{"compound": "Pb15Ru8Nd4Gd", "space_group": "Pm", "method": "PBE+U", "energy of formation [eV/atom]": 0.0}
{"compound": "ordered ScCl1.5Br1.5", "space_group": "Pm", "method": "PET-MAD-S 1.6 (machine-learned potential)", "energy of formation [eV/atom]": -2.2}
{"compound": "Cr3NaF10", "space_group": "Fdd2", "method": "PBE+U", "energy of formation [eV/atom]": -3.0}
{"compound": "AlSnS2F", "space_group": "P4/mmm", "method": "LDA", "energy of formation [eV/atom]": -1.6}
{"compound": "Ag2SrSnS4", "space_group": "C2/m", "method": "PBEsol", "energy of formation [eV/atom]": -0.7}
{"compound": "K3CoF6", "space_group": "Fm-3m", "method": "LDA", "remark": "doubtful: it includes the strain energy of another functional's geometry", "energy of formation [eV/atom]": -2.6}
{"compound": "In4GaSb3P2", "space_group": "Imm2", "method": "PET-MAD-S 1.6 (machine-learned potential)", "energy of formation [eV/atom]": -0.3}
{"compound": "ordered YGa0.5Al0.5N2", "space_group": "Imma", "system": "Imma order with 46% unlike pairs", "method": "PBEsol", "energy of formation [eV/atom]": -1.2}
{"compound": "LaYAlScO6", "space_group": "R3", "method": "r2SCAN", "energy of formation [eV/atom]": -3.6}
{"compound": "WFe7", "space_group": "Im-3m", "method": "PBEsol", "energy of formation [eV/atom]": 0.0}
{"compound": "ordered Na0.5Li0.5NbO3", "space_group": "R3", "method": "LDA", "energy of formation [eV/atom]": -2.9}
{"compound": "Cd6S2SeTe3", "space_group": "Cm", "method": "SevenNet-0 (machine-learned potential)", "energy of formation [eV/atom]": -0.5}
{"compound": "ordered CuAlS1.5Se0.5", "space_group": "C2", "method": "PET-OMAD-S+D3(BJ) (machine-learned potential)", "energy of formation [eV/atom]": -0.8}
{"compound": "InSn2Cu7Ag2", "space_group": "P3m1", "method": "PBE", "energy of formation [eV/atom]": 0.1}
{"compound": "Hf3V2Ga3", "space_group": "P63/mcm", "method": "PBE", "energy of formation [eV/atom]": -0.4}
{"compound": "InYPb2Se5", "space_group": "Cmc2_1", "method": "PBEsol", "energy of formation [eV/atom]": -0.9}
{"compound": "YHfRu2", "space_group": "P4/mmm", "method": "AM05", "energy of formation [eV/atom]": -0.5}
{"compound": "PbBiSbSe4", "space_group": "R3m", "method": "LDA", "energy of formation [eV/atom]": -0.4}
{"compound": "ordered Hg0.5Mg0.5S", "space_group": "P3m1", "method": "LDA", "energy of formation [eV/atom]": -1.0}
{"compound": "ordered GeS1.5Te0.5", "space_group": "P3m1", "method": "SevenNet-0 (machine-learned potential)", "remark": "doubtful: it includes the strain energy of another functional's geometry", "energy of formation [eV/atom]": -0.2}
{"compound": "Bi3Zr5Sb", "space_group": "P6_3/mcm", "method": "MACE-MPA-0 (machine-learned potential)", "energy of formation [eV/atom]": -0.4}
{"compound": "SiSn", "space_group": "R3m", "method": "BLYP", "remark": "doubtful: it includes the strain energy of another functional's geometry", "energy of formation [eV/atom]": 0.2}
{"compound": "RuCoSi2", "space_group": "P4mm", "method": "PBE", "remark": "doubtful: it includes the strain energy of another functional's geometry", "energy of formation [eV/atom]": -0.4}
{"compound": "YSc4AlN6", "space_group": "Cm", "method": "PBEsol", "energy of formation [eV/atom]": -1.8}